Calculated properties

Within MS1, MgCN2(110) in #122 (d_slab = 6.3 Å) is found to have a valence band maximum below the vacuum level of 6.56 eV.